First-principles data

the gas-phase dissociative ionization e⁻ + Ir(EtCp)(C2H4)2 → Ir(C2H4)2 + EtCp⁺ + 2 e⁻; ωB97M-V//ωB97X-D3(BJ) (remark: not checked against measurements; a ground state's spin is unsure); thermochemical threshold at 0 K: 11.71 eV
reaction PtBr₂(CO)(g) + e⁻ → PtBr(CO)⁻(g) + Br(g); r2SCAN-D4//ωB97X-D3(BJ) (remark: not checked against measurements); thermochemical threshold at 0 K: -1.24 eV
gas-phase dissociative ionization e⁻ + Mg(OEt) → Mg⁺ + OEt + 2 e⁻; PBE0-D3(BJ)//ωB97X-D3(BJ) (remark: not checked against measurements; a structure keeps a stray imaginary mode); thermochemical threshold at 0 K: 9.93 eV
gas-phase dissociative ionization e⁻ + Zr(NMe2)(OH) → Zr(OH) + NMe2⁺ + 2 e⁻; ωB97M-V//ωB97X-D3(BJ) (remark: not checked against measurements; a ground state's spin is unsure; spin-contaminated; the ion is taken intact, though it has a lower isomer); thermochemical threshold at 0 K: 12.49 eV